Simulation summary

At the r2SCAN+rVV10 with HSE06 band edges level, the trigonal GeO2 (10-10)/monoclinic Nb2O5 (100) heterojunction shows a valence band offset of the film with respect to the substrate of -1.18 eV and a conduction band offset of the film with respect to the substrate of 0.15 eV. At the r2SCAN+rVV10 with HSE06 band edges level, the hexagonal V2AlC (0001)/trigonal SiO2 (01-11) interface (remark: this method failed a lab check: a barrier's change between two metals on one substrate) shows an n-type SBH of 2.40 eV and a p-type SBH of 5.46 eV. According to r2SCAN+rVV10, P63/mmc MnAs(10-10) on Im-3m W(110) has a W_sep of 3.17 J/m², a minimum distance across the interface d_min of 2.50 Å and a ΔΦ (film relative to the substrate) of -0.07 eV. According to dielectric-dependent PBE0, an a-Ca0.6Al0.4O1.2/4H-SiC gate stack (remark: a learned potential made the glass) has a calculated E_g of the dielectric of 5.992 eV. According to r2SCAN+rVV10, D0a TaNi3 (010) deposited on rhombohedral RbTbSe2 (10-14) has a minimum distance across the interface d_min of 2.33 Å and an interfacial dipole shift of 1.79 eV. According to r2SCAN+rVV10, hexagonal C (0001) deposited on cubic TiRu (111) has a W_sep of 1.39 J/m², a minimum distance across the interface d_min of 2.25 Å and a ΔΦ (film relative to the substrate) of 0.21 eV. According to r2SCAN meta-GGA, the interface between crystalline TiWN2 and a-Al2O3, interfacial oxygen 4.5 nm⁻² (remark: a learned potential made the glass; this method failed its lab check) has an effective metal work function of 5.072 eV. At the r2SCAN+rVV10 level, tetragonal TiAlN2 (001) [rock salt (100)] deposited on tetragonal Pd4S (110) shows a W_sep of 3.44 J/m², a minimum distance across the interface d_min of 2.14 Å and a ΔΦ (film relative to the substrate) of -3.19 eV. At the r2SCAN with hybrid band edges level, an a-Ta2O5/Ge gate stack (remark: a learned potential made the glass; this method failed its lab check) shows a conduction band offset of the insulator with respect to the semiconductor of 1.592 eV and a valence band offset of the semiconductor with respect to the insulator of 3.469 eV. According to r2SCAN+rVV10, Im-3m Nb(111) on P63/mmc ZrNi3(0001) has a W_sep of 3.72 J/m², a minimum distance across the interface d_min of 2.47 Å and a ΔΦ (film relative to the substrate) of -0.95 eV. According to r2SCAN+rVV10, trigonal Sc2C (01-11) deposited on monoclinic HfO2 (11-1) has a minimum distance across the interface d_min of 2.12 Å and an interfacial dipole shift of -0.60 eV. According to r2SCAN+rVV10, P42/nmc ZrO2(101) on monolayer HfS2 (remark: this method missed its lab check) has a bulk static dielectric constant of the film material along the film normal of 49.9 and an optical permittivity ε_opt of the film material (bulk crystal, along the film normal) of 5.11. At the r2SCAN+rVV10 level, rhombohedral Ni3S2 (10-11) deposited on tetragonal Pb2ZrTiO6 (110) [perovskite (100)] (remark: this method failed a lab check: work of separation) shows a W_sep of 1.12 J/m². At the r2SCAN with HSE06's opening level, the amorphous SiO2/largely crystalline HfO2 stack with an B–In oxide layer, 50% B and 50% In (remark: a learned potential made the glass) shows a calculated electronic band gap of the slab model of 4.357 eV. According to a dielectric-dependent hybrid + spin-orbit coupling, SrSn0.5Ti0.5O3/LaGa0.5In0.5O3 on KTaO3(001) has a valence band offset of the first layer with respect to the second layer of -0.264 eV, a calculated energy gap of the first layer of 5.191 eV and a calculated energy gap of the second layer of 5.373 eV. According to r2SCAN+rVV10, the TiN (001)/AlN (11−20) interface has an equilibrium interfacial distance d_0 of 2.12 Å. At the r2SCAN+rVV10 level, Pnnm NiSb2(010) on I4/mmm Sr2ZnN2(001) (remark: this method failed a lab check: work of separation) shows a W_sep of 1.09 J/m². According to r2SCAN meta-GGA, ErH2 on AlP(001) has an interfacial energy of 0.26 J/m². According to r2SCAN+rVV10, the Na (110)/baddeleyite-type HfO2 (111) interface has an equilibrium interfacial distance d_0 of 1.91 Å. At the r2SCAN+rVV10 level, the Ni (001)/N-terminated tungsten carbide-type TaN (0001) interface shows a W_sep of 4.19 J/m², a metal–substrate work of adhesion W_a (not exceeding 2σ_metal) of 4.19 J/m², a contact angle of 64 ° and an equilibrium interfacial distance d_0 of 1.60 Å. At the r2SCAN+rVV10 level, Pnma TiSi(210) on P42/mnm SnO2(100) shows a minimum distance across the interface d_min of 1.69 Å and an interfacial dipole shift of -1.58 eV. According to r2SCAN+rVV10 with HSE06 band edges, the trigonal CaMg2Sb2 (0001)/rhombohedral ScCl3 (0001) heterojunction has a valence band offset of the film with respect to the substrate of 4.46 eV and a conduction band offset of the film with respect to the substrate of 0.48 eV. At the r2SCAN+rVV10 level, orthorhombic Co2Si (001) deposited on cubic LaSn3 (100) shows a W_sep of 2.58 J/m², a minimum distance across the interface d_min of 2.48 Å and a ΔΦ (film relative to the substrate) of 0.19 eV. According to r2SCAN meta-GGA, the interface between GaPt and a-Al2O3 (remark: a learned potential made the glass; this method failed a lab check: effective work function on HfO₂) has an effective metal work function of 4.330 eV. According to r2SCAN+rVV10, Pm-3m Fe4N(111) on Fddd TiSi2(001) has a W_sep of 4.33 J/m², a minimum distance across the interface d_min of 2.36 Å and a ΔΦ (film relative to the substrate) of 1.00 eV. At the r2SCAN meta-GGA level, Cr on BeTe (001) shows an interfacial energy of 2.10 J/m². According to r2SCAN+rVV10 with HSE06 band edges, a ZrSe2/GaSe van der Waals heterostructure has a conduction band offset of the top layer with respect to the bottom layer of -1.511 eV. At the r2SCAN+rVV10 with HSE06 band edges level, the rhombohedral Sb (0001)/SiO2 (101) (P41212) interface (remark: this method failed a lab check: a barrier's change between two metals on one substrate) shows an n-type SBH of 3.09 eV and a p-type SBH of 4.46 eV. At the r2SCAN with hybrid band edges level, an a-La0.6Hf0.4O1.7/GaN gate stack (remark: a learned potential made the glass) shows a valence band offset of the semiconductor with respect to the insulator of 0.741 eV. At the r2SCAN+rVV10 level, AlB2-type YSi2 (10-10) deposited on monoclinic Gd3BiO3 (100) (remark: this method failed a lab check: work of separation) shows a W_sep of 1.45 J/m². According to r2SCAN meta-GGA, Zr2Pd on GaN(0001) has an interfacial energy of -0.44 J/m². According to r2SCAN meta-GGA, (010)-oriented ZrSi2 contact on (001)-oriented silicon, with germanium substituted for silicon at the interface (0.42×10¹⁴ per cm²) (remark: the contact is strongly strained; an idealized interface; this method failed its lab check) has a ΔE_seg (bulk Si → interface) of -0.05 eV and a segregation energy from bulk ZrSi2 of 0.05 eV.